Calculated properties

Compound, Space group, Case, Theory, Remark, Result
NbMo3C2N2, P-6m2, "neutral Nb-on-Mo antisite (next to 3 C and 3 N), 32-atom cell", optPBE-vdW, -, density of states within about 0.4 eV of the Fermi level 0.279 states/eV per atom
purple plague (AuAl2), Fm-3m, "Ni substituting for Al, 1 in 16", vdW-DF3-opt2, -, density of states within about 0.4 eV of the Fermi level 0.383 states/eV per atom
MoSi2-type Au2Al, -, "silver incorporated on the aluminum sublattice, 1 out of 9", r2SCAN, -, density of states within about 0.4 eV of the Fermi level 0.238 states/eV per atom
tetragonal BaAuAl6, #123, "gallium incorporated on the aluminum sublattice (5-fold site), 1 out of 24", r2SCAN, -, density of states within about 0.4 eV of the Fermi level 0.238 states/eV per atom
Sr6ZnIn, C2/m, -, HSE12s, "doubtful: the average over energy may be far from the value at the Fermi level itself, and can even change the other way", density of states within about 0.4 eV of the Fermi level 0.785 states/eV per atom
tetragonal NbRh2Pt, #123, "neutral platinum vacancy defect, simulation box of 32 atoms", PBEsol, -, density of states within about 0.4 eV of the Fermi level 0.590 states/eV per atom
tetragonal PdCu2, #139, -, optPBE-vdW, -, density of states within about 0.4 eV of the Fermi level 0.298 states/eV per atom
cubic trinickel silicide (Ni3Si), #221, "ruthenium incorporated on the nickel sublattice, 1 out of 24", r2SCAN, -, density of states within about 0.4 eV of the Fermi level 0.689 states/eV per atom
tetragonal CrZn6, #139, "gold incorporated on the zinc sublattice (site 1 of 2), 1 out of 24", r2SCAN, -, density of states within about 0.4 eV of the Fermi level 0.352 states/eV per atom; spin polarisation near the Fermi level -2.02 %; net spin moment of the cell 0.544 μB; largest spin moment on one atom 3.116 μB
monoclinic TaMo4S6Se4, #8, -, rVV10, -, density of states within about 0.4 eV of the Fermi level 0.275 states/eV per atom
TiMo3S8, Pmm2, "neutral O interstitial, 24-atom cell", HSE06+D3(BJ), -, density of states within about 0.4 eV of the Fermi level 0.143 states/eV per atom
tetragonal V5S4, #87, "silver incorporated on the vanadium sublattice (12-fold site), 1 out of 15", rev-vdW-DF2, -, density of states within about 0.4 eV of the Fermi level 0.694 states/eV per atom
tetragonal Be12Pd, #139, "nickel incorporated on the palladium sublattice, 1 out of 4", HISS, -, density of states within about 0.4 eV of the Fermi level 0.118 states/eV per atom
cubic Ta4GaTe4S4, #216, -, LDA, -, density of states within about 0.4 eV of the Fermi level 0.591 states/eV per atom
cubic perovskite SrFeO3, Pm-3m, "Rh substituting for Fe, 25% Rh", AM05, -, density of states within about 0.4 eV of the Fermi level 0.390 states/eV per atom; spin polarisation near the Fermi level 10.64 %; net spin moment of the cell 11.53 μB; largest spin moment on one atom 2.733 μB
trigonal V2SnO6, #162, "neutral lithium interstitial, simulation box of 27 atoms", vdW-DF2, -, density of states within about 0.4 eV of the Fermi level 0.509 states/eV per atom; spin polarisation near the Fermi level 78.82 %; net spin moment of the cell 6.84 μB; largest spin moment on one atom 1.042 μB
tetragonal Ca4GaSb, #123, "neutral calcium vacancy defect, simulation box of 24 atoms", SG4, -, density of states within about 0.4 eV of the Fermi level 0.590 states/eV per atom
tetragonal TiMoAl6, #123, -, r2SCAN, -, density of states within about 0.4 eV of the Fermi level 0.289 states/eV per atom
orthorhombic Sc2IrInO8, #65, "neutral oxygen vacancy defect (next to 1 In, 1 Ir and 1 Sc), simulation box of 24 atoms", HSE06, -, density of states within about 0.4 eV of the Fermi level 0.216 states/eV per atom
RhCoNiAl, I-4m2, "neutral Rh vacancy, 32-atom cell", PBEsol, -, density of states within about 0.4 eV of the Fermi level 1.143 states/eV per atom; spin polarisation near the Fermi level -43.96 %; net spin moment of the cell 16.43 μB; largest spin moment on one atom 1.382 μB
orthorhombic W2Si, #70, -, PBEsol, -, density of states within about 0.4 eV of the Fermi level 0.497 states/eV per atom
trigonal Sn3Ge2S2Se8, #164, -, r2SCAN+D3(BJ), -, density of states within about 0.4 eV of the Fermi level 0.195 states/eV per atom
orthorhombic Ti3Nb2Ru6Al, #25, "neutral antisite aluminum on the niobium sublattice (site 2 of 2), simulation box of 24 atoms", vdW-DF2, -, density of states within about 0.4 eV of the Fermi level 0.328 states/eV per atom
tetragonal Hf5TiC6, #123, "zirconium incorporated on the hafnium sublattice (site 3 of 3), 1 out of 20", r2SCAN+SOC, -, density of states within about 0.4 eV of the Fermi level 0.126 states/eV per atom
tetragonal Mn2CuGe, #123, "neutral hydrogen interstitial, simulation box of 32 atoms", r2SCAN+rVV10, -, density of states within about 0.4 eV of the Fermi level 0.568 states/eV per atom; spin polarisation near the Fermi level -30.31 %; net spin moment of the cell 48.67 μB; largest spin moment on one atom 3.212 μB
IrCu2O5, C2/c, "S substituting for O (2-fold site), 1 in 30", HSE06, -, density of states within about 0.4 eV of the Fermi level 0.354 states/eV per atom
monoclinic Mg8LaZn4, #12, "lithium incorporated on the magnesium sublattice (12-fold site), 1 out of 16", r2SCAN, doubtful, density of states within about 0.4 eV of the Fermi level 0.337 states/eV per atom
tetragonal MgPd14In, #123, "neutral antisite indium on the palladium sublattice (site 1 of 5), simulation box of 32 atoms", r2SCAN, -, density of states within about 0.4 eV of the Fermi level 1.004 states/eV per atom
rhombohedral La3P2, #166, "neutral lanthanum vacancy defect (3-fold site), simulation box of 35 atoms", r2SCAN, -, density of states within about 0.4 eV of the Fermi level 0.800 states/eV per atom
Nb2SnReSe8, Cm, -, r2SCAN+rVV10, -, density of states within about 0.4 eV of the Fermi level 0.368 states/eV per atom
hexagonal SrCaPt8B2, #191, -, HLE17, -, density of states within about 0.4 eV of the Fermi level 0.380 states/eV per atom
tetragonal ScAg8, #139, "neutral antisite scandium on the silver sublattice (next to 11 Ag and 1 Sc), simulation box of 27 atoms", HSE06, -, density of states within about 0.4 eV of the Fermi level 0.415 states/eV per atom